formula; symmetry; theory; result
triclinic C30H22N2O2S4; P-1; r²SCAN+rVV10; me* along b 8.2 m0
Na2CuMnCl6; P1; r²SCAN+U; "effective electron mass m*e (∥ [110]) 7.2 m0; electron effective mass in a direction tilted 18 degrees from the c axis 27 m0"
monoclinic PuO8I2; P21/c; r²SCAN+rVV10; electron m* (∥ a) 8.7 m0
tetragonal BeCa3ON2; P4/mmm; r2SCAN meta-GGA; "electron effective mass in the ab plane 0.47 m0; electron mass parallel to the c-axis 0.33 m0"
monoclinic CsBr4; P21/c; r²SCAN+rVV10; "me* along b 11 m0; electron effective mass at 13° from the a axis 28 m0"
MnWO3F2; Cmcm; r²SCAN+U; "electron m* (∥ a) 0.80 m0; me* along b 7.9 m0"
triclinic NbLi4RbO5; P-1; r2SCAN meta-GGA; "electron effective mass at 20° from the a axis 2.4 m0; electron effective mass at 31° from [01−1] 7.8 m0; electron effective mass at 10° from [1−1−1] 19 m0"
orthorhombic SnPaLiS4; Imma; r²SCAN+rVV10; "me* along b 3.4 m0; electron m* (∥ a) 8.5 m0"
triclinic LiMnVP2O8F2; P1; r²SCAN+U; "electron effective mass at 5° from [11−1] 0.83 m0; electron effective mass at 25° from [1−10] 2.4 m0"
rhombohedral FeBr3; R-3; r²SCAN+U+rVV10; electron effective mass in the ab plane 3.9 m0
monoclinic Li4P2O7; C2/c; r2SCAN meta-GGA; "electron effective mass at 2° from [101] 0.58 m0; effective electron mass m*e (⊥ to that direction) 0.65 m0"
monoclinic ThRbBS4; P21/m; r2SCAN meta-GGA; "me* along b 1.5 m0; electron m* (∥ a) 3.1 m0; me* (⊥ ab) 11 m0"
Gd2S3-type Sc2O3; Pnma; r2SCAN meta-GGA; "electron mass parallel to the c-axis 0.82 m0; electron m* (∥ a) 0.87 m0; me* along b 0.94 m0"
Na4PaU3N8; R-3m; r2SCAN meta-GGA; "electron effective mass in the ab plane 4.1 m0; electron mass parallel to the c-axis 22 m0"
monoclinic SnGeS4; C2/m; r²SCAN+rVV10; "me* along b 0.38 m0; electron effective mass in a direction tilted 12 degrees from the c axis 0.45 m0; me* at 12° from the (100) plane normal 2.2 m0"
Ba2InGaSe5; Cmc21; r²SCAN+rVV10; "electron m* (∥ a) 0.18 m0; electron mass parallel to the c-axis 0.85 m0; me* along b 4.5 m0"